First-principles data

According to PBE, the point defect Co_{Ni}⁰ in Ta2CoNiSi2 in R3m (24 atoms/cell) (remark: doubtful) has a density of states within about 0.4 eV of the Fermi level of 0.410 states/eV per atom. According to PBE, TiTaNbAl9 in Fmm2 has a density of states within about 0.4 eV of the Fermi level of 0.277 states/eV per atom. At the r2SCAN+D4 level, a neutral B interstitial in EuB6 in Pm-3m (28-atom cell) (remark: doubtful) shows a density of states within about 0.4 eV of the Fermi level of 0.275 states/eV per atom and a spin polarisation near the Fermi level of 71.44 %. According to RPBE, Pd2GeSi in Pmc21 has a density of states within about 0.4 eV of the Fermi level of 0.308 states/eV per atom. At the vdW-DF-C09 level, FeAl2O4 in Fd-3m (remark: doubtful) shows a density of states within about 0.4 eV of the Fermi level of 0.396 states/eV per atom. At the PBEsol level, Mg substituting for In in PtIn2 in Fm-3m (12.5% Mg) (remark: doubtful: the k-mesh, or the interpolation on it, may be too coarse) shows a density of states within about 0.4 eV of the Fermi level of 0.354 states/eV per atom. At the PBEsol level, the point defect Ga_{Zn} (next to 2 Ge, 4 Ti and 6 Zn) in Zn3Ti2Ge3 in C2/m (doped with 11.1% gallium) shows a density of states within about 0.4 eV of the Fermi level of 0.391 states/eV per atom. At the r2SCAN level, HfTaNb2N4 in P3m1 shows a density of states within about 0.4 eV of the Fermi level of 0.228 states/eV per atom. At the r2SCAN level, the point defect Sn_{In} in In2GaTe3 in P-3m1 (doped with 12.5% tin) shows a density of states within about 0.4 eV of the Fermi level of 0.414 states/eV per atom. According to rev-vdW-DF2, the point defect Bi_{Te} (site 2 of 4) in TiPtSe2Te2 in P3m1 (doped with 8.33% bismuth) has a density of states within about 0.4 eV of the Fermi level of 0.418 states/eV per atom. According to PBEsol, the point defect C_{Si}⁰ (next to 2 C) in Si4C3Ge in P-4m2 (32 atoms/cell) has a density of states within about 0.4 eV of the Fermi level of 0.143 states/eV per atom. According to RPBE, Re2C in P63/mmc has a density of states within about 0.4 eV of the Fermi level of 0.260 states/eV per atom.